DFT results

Q: What does DFT-LDA give for polar orthorhombic (Pca21) HfO2 (clamped to the polar phase's (111) plane at -2% biaxial strain, in its own lowest orientation) (remark: not checked against measurements)?
A: The calculated bandgap energy is 4.4 eV.

Task: estimate the HISS result for interstitial H neighboring substitutional As on the Si site in α-quartz SiO2 (P3221, No. 154) (spin-polarized, total moment 0 μB at charge state 0 and 1 μB at charge state -1) (remark: it has rearranged away from the named sites; one charge is never the lowest (negative U); one vibration describes it poorly; from an extrapolated curve; such barriers missed their lab check, and real ones can be far lower).
Answer: Marcus barrier for electron capture in charge state 0 0.30 eV and Marcus barrier for valence-band hole capture by the -1 charge state 2.29 eV